First-principles data

Compound & Space group & System & Theory & Remark & Result \\
\hline
Fe$_{5}$GaIn$_{2}$ & No. 123 & external pressure of 15 GPa & r²SCAN & - & cell parameter a 6.131 angstrom; c-axis lattice parameter 5.586 angstrom; ρ$_{calc}$ 9.152 g/cm3; mean NN distance 2.525 angstrom; shortest center-to-vertex distance in the Fe coordination polyhedron 2.470 angstrom; maximum distance from Fe to its first-shell neighbors 3.065 angstrom \\
TaPtS$_{4}$ & No. 10 & external pressure of 1 GPa & HSE03 & - & DOS within ~0.2 eV of E$_{F}$ 0.465 states/eV per atom \\
Ga$_{5}$AlP$_{4}$Sb$_{2}$ & No. 25 & - & PET-OMat-S (machine-learned potential) & - & θ$_{D}$ from elastic constants 346.4 K \\
VZrInAl & No. 99 & - & PBEsol & without LO-TO splitting & ω$_{max}$(Γ) 341 cm^-1 \\
YNi$_{3}$Si$_{2}$ & No. 191 & - & PBEsol+DMFT & - & largest screened d-shell local moment in the paramagnetic phase 0.086 μ_B; largest instantaneous d-shell magnetic moment 0.999 μ_B; quasiparticle mass enhancement 1.211 \\
Ni3Co3Ga2 & Pmmm & +3.6% biaxial strain in the (001) plane & HSE06 & doubtful: it relaxed to a cell whose proportions differ from the given one's by over 8% & DOS within ~0.2 eV of E$_{F}$ 0.289 states/eV per atom; spin polarisation in the vicinity of the Fermi level -11.95 %; maximum local spin moment 2.283 μ_B; average of the two in-plane principal stresses (tension taken as positive) -0.690 GPa \\
Ga$_{2}$Al$_{2}$P$_{3}$Sb & No. 160 & - & evGW0@r2SCAN & - & theoretical minimum direct energy gap 1.257 eV \\
AlGa & Pm-3m & - & MACE-MPA-0 (machine-learned potential) & - & ΔH$_{f}$ 0.07 eV/atom \\